First-principles data

When an ordered monolayer of the phosphonic acid C11H23O3P (R-PO(OH)2 → RPO3H* + ½ H2, R = undec-10-enyl) on bare Ni(111) (3.21 molecules per nm², 1 per cell) is calculated with BEEF-vdW on rev-vdW-DF2 geometries (remark: not checked against measurements; uncertain by about 0.2 μB), the spin moment change Δms of the FM slab on coating is 0.3 μB per molecule.